Simulation summary

| formula | space group | case | functional | remark | result |
|---|---|---|---|---|---|
| tantalum(III) nitride | P-6m2 | WC-type phase, stretched in the [2-1-13] direction under uniaxial stress conditions | DFT (r2SCAN) | past the first instability in r2SCAN | minimum eigenvalue of the acoustic tensor at 15% tensile strain -91.2 GPa |
| ZrCl4 adsorbed on bare Ru(10-10) | - | coverage 1.09 per nm², intact | r²SCAN+rVV10 | - | surface deformation energy 0.22 eV; distortion energy of the adsorbate, E_dist,ads 3.14 eV; interaction energy between the distorted adsorbate and distorted surface -8.12 eV; non-local dispersion part of the adsorption energy -0.86 eV; adsorption-induced change in zero-point energy 0.02 eV; harmonic wavenumber of the highest-frequency adsorbate mode 290 cm⁻¹ |
| gaseous Cu(SiCl2I) | - | - | ωB97X-D3(BJ) | - | total dipole moment 5.41 D |
| near-interface N vacancy with incorporated Cl in the Si2N2O/Si(001) stack | - | in the silicon, 0.2 Å away from interface 1 | DFT (r2SCAN) | one site in one model; the same calculation in HSE06 missed its lab check | trap energy E_T − E_V for the +2/+1 transition, referenced to the Si valence band 0.00 eV; trap energy E_T − E_V for the +1/0 transition, referenced to the Si valence band 0.47 eV |
| bixbyite diindium trioxide | Ia-3 | vacancy-zirconium pair (V_In–Zr_In), charge -1, spin 1/2, on the In site with 6 O at a mean 2.18 Å and the In site with 6 O at a mean 2.19 Å, about C1 symmetry, nucleus: In with 6 O at 2.12 to 2.22 Å, 2.16 Å from the atom with the most spin | DD-PBE0 on HSE06 geometries | this charge is never the stable one; the isotropic part lacks core polarization | ¹¹⁵In isotropic hyperfine constant -119 MHz; axial hyperfine parameter b for indium-115 (with A∥ = a + 2b) -2.05 MHz |
| an extra F atom in amorphous Ta50C25N25 | - | in one cell, at the highest saddle of the easiest endless path, with nearby atoms Ta 2.10, Ta 2.19, Ta 2.24, C 2.36, Ta 2.40, Ta 2.57 Å away | DFT (r2SCAN) | a learned potential made the glass; no mode is imaginary here, as the unstable one also moves the host | F vib. freq. (lowest of 3, fixed host) 21 cm⁻¹; frozen-host F vibrational frequency ν_2 (second of three in ascending order) 370 cm⁻¹; highest of the three F vibrational frequencies with host atoms fixed 511 cm⁻¹ |
| amorphous In-Ga-Zn oxide (In:Ga:Zn = 2:3:1) | - | Zn atom (bonded to 4 O; to 5 O without the defect; 3.64 Å from the defect) at interstitial H (charge -1; as a hydroxyl; nearest metals In at 2.6 Å, Ga at 2.6 Å, In at 2.7 Å, Ga at 2.8 Å and In at 2.8 Å) | DFT (r2SCAN) | such values missed their lab check; a learned potential made the glass; metals trap two of the electrons, and in HSE06 such forms are almost never as stable as charge +1; includes a lasting rearrangement of the glass | ⁶⁷Zn quadrupole coupling constant (C_Q) -25.7 MHz; EFG asymmetry parameter η 0.72 |
| gallium monoarsenide | F-43m | Ga_As at the As core of the Lomer edge dislocation, Burgers vector 1/2⟨110⟩, line along ⟨110⟩, glide plane (001), core structure: 5/7 ring, one defect per 16.0 Å of line | HSE06 on r²SCAN geometries | the same calculation in r2SCAN missed its lab check in Si; may be much too strong, as the cell's other dislocations add to the shear; includes the potential of a charged line, which depends on the cell; the crystal between the cell's cores is strongly sheared | E_b to the dislocation, attraction positive, E_F − E_VBM = 47% of E_g, q = -2 at the core and -1 in the bulk 1.49 eV; E_b to the dislocation (q = -2, E_b > 0 attractive) 1.58 eV |
| wurtzite beryllium monoxide | P6_3mc | hydrogen-boron pair (H_i–B_Be), charge -4, C1 symmetry, atom: the defect's B, with 1 H, 1 O and 5 Be as neighbours | DFT (r2SCAN) | the structure may be metastable in r2SCAN | largest wavenumber from the one-atom partial Hessian (rest of the lattice frozen) 1032 cm⁻¹; middle principal Einstein frequency of the atom with the rest of the lattice held fixed 803 cm⁻¹; single-atom vibrational frequency in the softest direction with all other atoms frozen 781 cm⁻¹ |
| bare m-ZrO2(-111) surface | - | O atom (bonded to C and Si) of intact adsorbed Si(OEt)4, adsorbed at a surface density of 0.75 × 10¹⁴ per cm² | r²SCAN ΔSCF on r²SCAN+rVV10 geometries | its lab check passed, but had no case like this | O 1s BE (vs. E_vac of the adsorbate-free surface, one-point calibration to experiment) 537.15 eV; O 1s binding energy shift relative to the substrate peak 2.00 eV; initial-state contribution to the O 1s core-level shift relative to the substrate peak 0.38 eV; final-state (screening) contribution to the O 1s binding energy shift from the substrate line 1.62 eV |
| (101)-oriented alpha-cristobalite SiO2 with a silanol number of 4.9 OH/nm2 (all single silanols) | - | reaction O-Ge(OEt)3* + Se(SiMe3)2 → O-Ge(OEt)2(Se(SiMe3))* + SiMe3(OEt) (ligand swap with a co-reactant; following O-H* + Ge(OEt)4 → O-Ge(OEt)3* + EtOH; the grafted Ge is bonded to one O of the surface), lateral cell size 1.63 nm² | rev-vdW-DF2//r²SCAN+rVV10 | not checked against measurements | activation energy E_a measured from the adsorbed state 1.12 eV; transition-state energy relative to the separated reactants 0.44 eV; reverse energy barrier from the product state before desorption 1.48 eV; overall energy barrier including desorption (largest rise from any state to a subsequent one) 1.12 eV |
| monoclinic HfO2 | P21/c | Si on Hf's site next to W on Hf's site, charge 0, C1 symmetry, local vibrational mode: the 2nd highest of 2, mainly a stretch of O-Si | DFT (r2SCAN) | may lie within the host's longitudinal optical band | squared amplitude of the normalised mass-weighted eigenvector on one O atom at a distance of 1.66 Å from the defect Si 0.59; proportion of the vibrational mode's kinetic energy localised on the silicon of the defect 0.24; squared amplitude of the normalised mass-weighted eigenvector on one O atom at a distance of 1.72 Å from the defect Si 0.04 |
| theta-aluminum(III) oxide | - | hydrogen-nitrogen pair (H_i–N_O), ground-state structure at each charge state q | hybrid DFT (HSE06) | not checked against measurements | formation energy relative to the unstrained crystal at -1.5% hydrostatic volume strain, defect charge 0 72 meV; formation energy relative to the unstrained crystal at +1.5% hydrostatic volume strain, defect charge 0 -69 meV; strain-induced shift in formation energy under -2% in-plane biaxial strain on (001), charge state q = 0 182 meV; strain-induced shift in formation energy under +2% in-plane biaxial strain on (001), charge state q = 0 -139 meV; ΔE_f (q = 0) at -1% strain under uniaxial stress along [100] 39 meV; ΔE_f (q = 0) at +1% strain under uniaxial stress along [100] -37 meV |
| InAlP2(P-4m2):Ge_P 6.25%, 1.4×10²¹ cm⁻³ | - | ordered alloy, periodically repeated neutral dopants, lattice constants fixed at the undoped r2SCAN values, no SOC | TASK on r²SCAN geometries | not checked against measurements; its carriers are neither clearly free nor bound | energy of the electron valley a fraction 0.21 from Γ toward Z, referenced to the CBM, undoped host 0.113 eV; Δ(E_valley − E_CBM) on doping for the conduction valley at fraction 0.21 from Γ toward Z 0.007 eV; energy of the conduction valley at R relative to the band edge in the undoped host 0.117 eV; change on doping of the conduction-band valley energy at R relative to E_C 0.022 eV |
| amorphous Ga-Zn mixed oxide with a molar Ga-to-Zn ratio of 2:1 | - | Ga atom (bonded to 4 O at 1.81 to 1.94 Å), undefected host, quenched structure no. 6 | LAK on r²SCAN geometries | such values missed their lab check; a learned potential made the glass | C_Q(⁷¹Ga) 21.6 MHz |
| amorphous Al2O3/amorphous InGaZnO4 heterostructure | - | O atom (bonded to 1 H at 0.97 Å, 1 Ga at 2.08 Å, 1 Zn at 2.23 Å and 1 In at 2.26 Å; bonded to the added H; 0.9 Å into the amorphous InGaZnO4 from the interface) at an O vacancy with added H and F (charge +2; 0.6 Å into the amorphous InGaZnO4 from the interface) in a stack | HSE06 ΔSCF | atoms' shifts narrowly missed their lab check; one small model of the interface; includes a wider rearrangement of the stack; an unsure alignment | O 1s chemical shift relative to the same atom in the absence of the defect 2.33 eV |
| amorphous In-Zn oxide (In:Zn = 2:1) | - | In atom (bonded to 6 O; 3.72 Å from the defect) at interstitial H (charge +1; as a hydroxyl; nearest metals In at 2.6 Å, In at 2.6 Å, In at 2.9 Å, In at 3.4 Å and In at 3.5 Å) | DFT (r2SCAN) | not checked against measurements; a learned potential made the glass; without the cell's charged background, about 0.2 eV higher per unit of positive charge; with the core hole its sign may differ | initial-state In 1s core-level binding energy shift relative to the In average in the defect-free film 0.15 eV; initial-state indium 1s core-electron binding energy minus that of the same atom without the defect -0.03 eV |
| moly disilicide | I4/mmm | osmium-on-silicon substitution, element-rich limits at μ_i = μ_i(pure element) or where a vacancy formation energy reaches zero, other compounds neglected | RPBE on r²SCAN geometries | not checked against measurements; may not be converged with the cell's size | defect formation energy of dissolved Os, Mo-rich chemical potentials, bulk Os reference 3.08 eV; defect formation energy of dissolved Os, Si-rich chemical potentials, bulk Os reference 3.77 eV |
| bare β-Ga2O3(010) | - | surface Ga atom (bonded to 5 O; 1.8 Å below the adsorbate-free surface's top heavy atom) beside reacted SiH2I2 (split into SiH2 (on O) and 2 × I (on Ga)), coverage 0.73 per nm² | PBEsol ΔSCF on r²SCAN+rVV10 geometries | its lab check passed, but had no case like this; the surface is metastable, as it has a lower form; its calibration, in a metal, may not carry over; other products may be lower | Ga 2p3/2 BE (vs. E_vac of the adsorbate-free surface, one-point calibration to experiment) 1123.56 eV |
| rhodium aluminide | Pm-3m | vacancy-mediated migration of tungsten, at an Al lattice site with a paired Al vacancy, rich limits bounded by the pure elements or by spontaneously forming vacancies, no competing compounds included | RPBE on r²SCAN geometries | the same calculation in r2SCAN missed its lab check; diffusion in real samples may be far faster | diffusion activation energy at the equilibrium vacancy concentration under Rh-rich conditions 3.00 eV; diffusion activation energy at the equilibrium vacancy concentration under Al-rich conditions 4.58 eV |
| abstraction reaction InCl3 + GeH3 → InCl2 + GeH3Cl in the gas phase | - | - | transition-state theory with Eckart tunneling on CCSD(T)//ωB97X-D3(BJ) | this method's rates of abstraction were about tenfold off measurements; overstated, as the saddle lies below the reactants; its basis overbinds saddles with such heavy atoms, so the barrier is probably too low | log₁₀[k_∞(100 °C)/(cm³ molec⁻¹ s⁻¹)] -13.3; log₁₀[k_∞(200 °C)/(cm³ molec⁻¹ s⁻¹)] -13.2; log₁₀[k_∞(300 °C)/(cm³ molec⁻¹ s⁻¹)] -13.2; log₁₀[k_∞(400 °C)/(cm³ molec⁻¹ s⁻¹)] -13.2 |
| atomic H adsorbed on Al-terminated θ-CuAl2(001) precovered with 16.4 H per nm² | - | lateral cell area: 1.83 nm² | rev-vdW-DF2 | this method missed its lab check on clean surfaces; the surface itself rearranges; may include a further rebuilding of the surface; the clean surface's cell may differ in width | change in E_ads with respect to the pristine surface (positive = less strongly bound) 0.04 eV |
| the reaction MoBr4* → MoBr3* + Br* on Mo(110) precovered with 14.3 Zn per nm² | - | 1.12 nm² cell | r²SCAN+rVV10//rev-vdW-DF2 | the same calculation in rev-vdW-DF2 missed its lab check on clean surfaces' barriers | E_a from the adsorbed reactant 0.85 eV; E_a,app (from the gas-phase reactant) -2.30 eV |
| bare rutile SnO2(110) | - | ordered monolayer of the phosphonic acid C11H26NO3P (R-PO(OH)2 → RPO3H* + H*, R = 11-aminoundecyl, H* on a surface anion), 4.66 molecules per nm², 2 per cell | BEEF-vdW on rev-vdW-DF2 geometries | not checked against measurements; sensitive to the slab's thickness; not every molecule is bonded to the surface; a proton has passed between the heads, so the equation gives their average form | grafting energy per molecule from the vapour onto the ungrafted surface (favourable when negative) -2.80 eV |